[ωB97M-V/SMD//B3LYP-D4] fourth transition state in the aqueous cleavage of the Si-N bond of Si(NH2)2-NH in the ring Si(NH2)2NH(SiH2NH)3 (a cluster model of silicon nitride) by HF with H3O⁺, 3 further explicit waters, etchant at 1 mol/L, its parts already together, associative path; at this point: Si-F forms: WBI of the Si–N bond to the leaving group = 0.50, IAO-derived charge of the silicon center = 1.75 e, IAO partial charge of the leaving nitrogen atom = -0.93 e, WBI of the forming Si–F bond = 0.11
[r2SCAN+rVV10] free-standing (100)-cut membrane of rutile-structured TiO2 (P42/mnm) comprising 6 cationic layers, 2×2 cell with per-face substitution 1 × (3 O ⟶ 2 N), 54 Å² cell area (remark: not checked against measurements): in-plane polar displacement of cations relative to anions at the film centre (magnitude) = 0.037 Å, magnitude of the out-of-plane cation–anion polar displacement at the film center = 0.001 Å
[r2SCAN+rVV10] amorphous InGaZnO4 with 6.9 OH per nm², band of the Ga-O stretch of OH bonded to Ga and Hf (one mode per cell) at the reacting site after the step O-H* + HfCl4 → O-HfCl3* + HCl, 1.2 nm² cell (remark: such values missed their lab check in r2SCAN+rVV10; one small patch, and a learned potential made the glass; the product may have lower forms): harmonic frequency = 508 cm-1, harmonic frequency of the deuterated isotopologue (D replacing H) = 487 cm-1
[rev-vdW-DF2] reaction Rh(EtCp)(chd)* → Rh(EtCp)* + chd* on Rh(211) precovered with 7.9 NH per nm², 1.78 nm² cell, chd: 1,3-cyclohexadiene (remark: this method missed its lab check on clean surfaces' barriers): forward barrier Ea,fwd, referenced to the adsorbed reactant = 1.05 eV
[HSE06] argutite (germania), Ni replacing Ge, charge -1, spin 1/2, about D2h symmetry, nucleus: O with 2 Ge at 1.81 Å and 1 Ni at 2.00 Å, 2.0 Å from the atom with the most spin, mean of 2 alike: ¹⁷O HFC principal value Aii (lowest in magnitude) = -76.6 MHz, intermediate-magnitude principal value of the ¹⁷O hyperfine tensor = -76.9 MHz, ¹⁷O A-tensor eigenvalue of largest magnitude = -111 MHz, core spin-polarisation contribution to A_iso(¹⁷O) = 7.55 MHz
[RPBE//r2SCAN+rVV10] 4H-SiC(000-1), with one H on each top C atom, after adsorbing 2.0 O per nm², removal of one surface atom as Si(g), 0.98 nm² cell (remark: not checked against measurements; a rebuilt layer, which a real surface needn't reach; an upper bound; on the hexagonally stacked one of this polytype's two terraces): removal energy at the easiest site found, with any ligands taken from the surface = 8.10 eV
[PBEsol ΔSCF on r2SCAN+rVV10 geometries] hydroxylated (-111) surface of monoclinic ZrO2 with 4.5 bridging OH groups per nm², N atom (bonded to 2 C and Hf, and to Zr of the surface; one of 2 alike) of intact adsorbed HfCp(NMe2)3, surface coverage 0.75 nm⁻² (remark: its lab check passed, but had no case like this; partly dissociated, with a bond stretched by over 18%; at best metastable, as a reacted form is lower; a bond of the surface opens): binding energy Eb of the nitrogen 1s level with respect to the vacuum level of the surface without adsorbates (calibrated to one measured line) = 402.69 eV
[r2SCAN ΔSCF] amorphous indium gallium zinc oxide with an atomic ratio of In:Ga:Zn = 2:1:3, O atom (of a hydroxyl; neighbours Zn at 1.99 Å (which has 4 O), Zn at 2.02 Å (4 O), Zn at 2.02 Å (3 O); H at 1.001 Å; 1.0 Å from the defect) at interstitial H (charge -1; as a hydroxyl; nearest metals Zn at 2.1 Å, Zn at 2.3 Å, Zn at 2.4 Å, In at 2.5 Å and In at 2.7 Å) (remark: a learned potential made the glass; the structure isn't a minimum in HSE06; metals trap two of the electrons, and in HSE06 such forms are almost never as stable as charge +1; includes a lasting rearrangement of the glass; without the cell's charged background, about 0.2 eV higher per unit of positive charge): O 1s core-level binding energy shift relative to the O average in the defect-free film = 1.06 eV
[HSE06 on r2SCAN geometries] amorphous InZnO_x (In/Zn = 5/1), O atom (bonded to 3 In and 1 Zn; 3.46 Å from the defect) at interstitial H (charge -1; as a hydroxyl; nearest metals Zn at 2.2 Å, In at 2.3 Å, In at 2.6 Å, In at 2.8 Å and In at 3.4 Å) (remark: such values missed their lab check; a learned potential made the glass; it may ionize in a larger cell; metals trap two of the electrons, and in HSE06 such forms are almost never as stable as charge +1): ¹⁷O NMR quadrupolar coupling parameter C_Q = -1.12 MHz
[PW6B95-D3(BJ)//ωB97X-D3(BJ)] the reactant complex of the gas-phase protolysis TaH2Cp2I + HI → TaHCp2I2 + H2, singlet (remark: not checked against measurements): H(298 K) − ΣH(free reactants, 298 K) = -30.8 kJ mol⁻¹
[r2SCAN+rVV10] hydroxylated wurtzite ZnO(0001) (5.6 bridging OH/nm²), surface O atom (bonded to H and Zn, and to Al of the adsorbate; donating an H bond to O; 0.6 Å above the adsorbate-free surface's top heavy atom; one of 2 alike) beside reacted AlCl3 (split into AlCl2 (on O and Zn) and Cl (on Zn)), surface coverage 0.92 nm⁻² (remark: the slab has an unscreened polarization field; other products may be lower): O-H bond distance = 0.99 Å, O-Zn bond distance = 2.01 Å, interatomic distance of the O-Al bond (substrate to adsorbate) = 1.75 Å, H-to-acceptor separation in the H bond donated to oxygen = 1.76 Å
[LAK on r2SCAN geometries] ZnTe (F-43m) with Cu on 6.25% of the Zn sites (1.1×10²¹ cm⁻³), periodic array of neutral dopants, at the undoped r2SCAN+rVV10 lattice, no spin-orbit coupling (remark: not checked against measurements; the mass is rough, as the band is strongly mixed): doped-to-undoped band velocity ratio at the Fermi surface, corrected for supercell band folding = 0.93
[RPBE on rescaled r2SCAN geometries] MoSi2 (molybdenum disilicide) in I4/mmm, V_Mo–F complex, vacancy creation plus F insertion beside 1 Si, HF dissociating to supply F and give off H2, removed Mo at the pure element's chemical potential (remark: not checked against measurements; vacancy energies converge slowly with the cell's size in this crystal): dissolution energy neglecting zero-point vibrations = 4.96 eV, zero-point-corrected dissolution energy (zero-point term from r²SCAN) = 4.91 eV
[rev-vdW-DF2] adsorbate-free W(110), band of the W-F stretch of F bonded to Mo and W (mixed with the antisymmetric Mo-F stretch of F bonded to Mo and W; 3 modes per cell) at the reacting site after the step MoF6 → MoF5* + F*, slab model with a cell area of 1.1 nm² (remark: not checked against measurements; the product may have lower forms): IR intensity per cell from the dynamic dipole normal to the surface = 1.6 km/mol
[transition-state theory with Eckart tunneling on CCSD(T)//ωB97X-D3(BJ)] gas-phase reaction between AlH(CH3)2 and atomic Br yielding AlH(CH2)(CH3) and HBr by abstraction (remark: this method's rates of abstraction were about tenfold off measurements; the pair may be trapped as a complex; its basis overbinds saddles with such heavy atoms, so the barrier is probably too low): base-10 logarithm of the limiting high-pressure rate constant k∞ in cm³ molecule⁻¹ s⁻¹ at 100 °C = -15.5, base-10 logarithm of the limiting high-pressure rate constant k∞ in cm³ molecule⁻¹ s⁻¹ at 200 °C = -14.5, base-10 logarithm of the limiting high-pressure rate constant k∞ in cm³ molecule⁻¹ s⁻¹ at 300 °C = -13.8, base-10 logarithm of the limiting high-pressure rate constant k∞ in cm³ molecule⁻¹ s⁻¹ at 400 °C = -13.2
[RPBE//rev-vdW-DF2] the reaction Al(C2H5)2Cl* → Al(C2H5)Cl* + C2H5* on Al-terminated D023-ZrAl3(110) (remark: no saddle was found on the path): maximum energy along the proposed reaction path, relative to the adsorbed reactant = 0.03 eV, maximum energy along the proposed reaction path, relative to the gas-phase reactant = -0.47 eV
[PBEsol ΔSCF on r2SCAN geometries] A-type lanthana, Si replacing La next to N replacing O, charge +2, on the O site with 4 La at 2.37 to 2.45 Å, atom: O with 1 N at 1.54 Å and 5 La at 2.62 to 2.94 Å, 1.5 Å from the defect (remark: such values missed their lab check): O 1s binding energy shift with respect to the corresponding site in the pristine bulk = 2.31 eV, O 1s core-level shift with respect to the site-averaged pristine bulk value = 2.05 eV
[HSE06 ΔSCF on r2SCAN geometries] monoclinic hafnia in P2_1/c, Sc replacing Hf next to Nb replacing Hf, charge 0, atom: O with 1 Nb at 1.88 Å, 1 Sc at 2.16 Å and 1 Hf at 2.19 Å, 1.9 Å from the defect (remark: such values missed their lab check): O 1s binding energy shift with respect to the corresponding site in the pristine bulk = 0.38 eV, O 1s core-level shift with respect to the site-averaged pristine bulk value = 0.12 eV
[PBEsol] hydroxylated α-Al2O3(0001), with 15.3 bridging OH per nm², band of the symmetric Mo-F stretch of F bonded to Mo (one mode per cell) at the reacting site before the step O-H* + (O)2MoF4* → (O)3MoF3* + HF (earlier: MoF6 binds at O-H and loses F as HF, then the grafted group loses F as HF to another O-H), 1.4 nm² cell (remark: not checked against measurements; less sure, as it couples to atoms that were held; rough, from few k-points): IR intensity per cell summed over both in-plane directions = 54 km/mol
[PBEsol] Ir(111) + 1/4 ML O (fcc hollows, 2×2), band of the bend of CH bonded to two C and Ir (mixed with the C-C stretch of CH bonded to two C and Ir; the 5th highest in wavenumber of 6 such; 4 modes per cell) at the reacting site after the step RuCp2 → Ru(C5H5)* + C5H5*, slab model with a cell area of 1.0 nm² (remark: such values missed their lab check in r2SCAN+rVV10; the product may have lower forms): harmonic vibrational frequency (intensity-weighted average) = 926 cm-1
[PBEsol on HSE06 geometries] ZrSiO4 (zirconium orthosilicate) in I4_1/amd, O vacancy next to Al replacing Si, charge 0, spin 1/2, about Cs symmetry, nucleus: Si with 4 O at 1.63 to 1.65 Å, 5.51 Å from the atom with the most spin: atomic spin population (Voronoi partitioning) = 0.004 electrons
[r2SCAN ΔSCF on r2SCAN+rVV10 geometries] bare AlN(10-10), surface Al atom (bonded to 3 N, and to F of the adsorbate; 0.1 Å above the adsorbate-free surface's top heavy atom; one of 2 alike) beside reacted BF3 (split into BF2 (on Al and N) and F (on Al)), coverage 1.08 per nm² (remark: its lab check passed, but had no case like this; its calibration, in a metal, may not carry over; other products may be lower): binding energy Eb of the aluminum 2p3/2 level with respect to the vacuum level of the surface without adsorbates (calibrated to one measured line) = 78.46 eV
[optB86b-vdW on r2SCAN geometries] RuSi (ruthenium monosilicide) in Pm-3m, platinum impurity atoms dissolved, rich limits from the elemental reference phases or the onset of spontaneous vacancy formation, neglecting secondary compound phases (remark: the same calculation in r2SCAN missed its lab check; may not be converged with the cell's size; this route is in doubt): equilibrium activation energy for diffusion by the Ru vacancy mechanism, relative to its most stable site (Ru-rich limit) = 4.74 eV, equilibrium activation energy Q for diffusion via Ru vacancies in the Si-rich limit, measured from its lowest-energy site = 4.14 eV
[PBEsol] single zirconium adatom at a close-packed step of Ta(110): energy at the lower step edge relative to the terrace = -1.261 eV
[r²SCAN] amorphous InZnO_x (In/Zn = 1/2), Zn atom (bonded to 4 O; 3.36 Å from the defect) at an O vacancy holding one H (charge +1; as H on metal; the missing O was bonded to 1 In and 3 Zn; nearest metals Zn at 1.9 Å, Zn at 1.9 Å, In at 2.4 Å, Zn at 2.8 Å and In at 3.0 Å) (remark: such values missed their lab check; a learned potential made the glass; includes a lasting rearrangement of the glass): C_Q (e²qQ/h) of ⁶⁷Zn = 9.4 MHz, ηQ = 0.20
[r2SCAN+rVV10 with HSE06 band edges] cristobalite-like germanium diselenide in I-42d, Ni replacing Ge (remark: this method missed its lab check on levels): E_ZPL (hole capture, initial charge -2) = 1.54 eV, lattice reorganization energy λ (h⁺ capture, initial q = -2) = 0.27 eV, average phonon energy for hole capture in charge state -2 = 21 meV, lower limit of the Huang-Rhys parameter for hole capture at q = -2 = 12.6, crossing-point barrier for nonradiative multiphonon hole capture by the center in charge state -2 = 1.51 eV, emission FWHM at 300 K for hole capture in charge state -2 = 0.29 eV
[RPBE on rescaled r2SCAN geometries] Co (cobalt) in Fm-3m, Ti_Co-O_i pair, N = 108 sites, r = 3.96 Å, 1 common host neighbour, neighbours of O: 6 Co, moments aligned antiparallel (remark: not checked against measurements): Eb (positive if bound) = -0.015 eV
[ωB97M-V//ωB97X-D3(BJ)] reaction of Ti(OH)3Br with H2O to form Ti(OH)4 and HBr in the gas phase (remark: this method missed its lab check on transition metals' reaction enthalpies): ΔH of reaction at 298 K = 29.6 kJ mol⁻¹, Gibbs free energy change for the reaction at 100 °C and 1 bar = 31.1 kJ mol⁻¹, Gibbs free energy change for the reaction at 200 °C and 1 bar = 31.2 kJ mol⁻¹, Gibbs free energy change for the reaction at 300 °C and 1 bar = 31.2 kJ mol⁻¹, Gibbs free energy change for the reaction at 400 °C and 1 bar = 30.9 kJ mol⁻¹
[DLPNO-CCSD(T)/CBS//B3LYP-D4 plus ωB97M-V/SMD solvation with no outer waters and a literature proton hydration energy] formation of [TeO3]²⁻(aq) and H⁺(aq) from [TeO2(OH)]⁻(aq) (remark: the same calculation in ωB97M-V/SMD missed its lab check; the method's mean absolute error on like measurements is 4.4 log units): negative base-10 logarithm of the acid dissociation constant at 25 °C = 17.9
[harmonic transition-state theory on optB88-vdW//rev-vdW-DF2] the reaction HCOOH* → HCO* + OH* on Mo(321) precovered with 6.3 Br per nm², 1.11 nm² cell (remark: the same calculation in rev-vdW-DF2 missed its lab check on clean surfaces' barriers): log10 of the forward rate coefficient in s⁻¹ at 200 °C = 10.6, log10 of the forward rate coefficient in s⁻¹ at 300 °C = 11.0, log10 of the forward rate coefficient in s⁻¹ at 400 °C = 11.3, log10 of the reverse rate constant in s⁻¹ at 300 °C, per site at unit coverages = -3.4
[ωB97M-V/SMD//B3LYP-D4] first intermediate in the aqueous cleavage of the Ge-Ge bond of GeH(OH)2-GeH3 (a cluster model of germanium) by HF with H3O⁺, 3 further explicit waters, etchant at 1 mol/L, its parts already together, associative path; at this point: adduct: WBI of the Ge–Ge bond to the leaving group = 0.94, IAO-derived charge of the germanium center = 1.05 e, IAO partial charge of the leaving germanium atom = 0.26 e, Wiberg bond order of the new Ge–F bond = 0.26
[r²SCAN] amorphous InZnO_x (In/Zn = 1/1), O atom (neighbours Zn at 2.03 Å (which has 4 O), In at 2.18 Å (4 O), In at 2.42 Å (5 O), In at 2.42 Å (6 O); 2.07 Å from the defect) at an O vacancy (charge +2; the missing O was bonded to 1 In and 2 Zn; nearest metals Zn at 2.0 Å, Zn at 2.1 Å, In at 2.2 Å, Zn at 3.4 Å and Zn at 3.6 Å) (remark: such values missed their lab check; a learned potential made the glass): ¹⁷O NMR quadrupolar coupling parameter C_Q = 4.16 MHz, ηQ = 0.68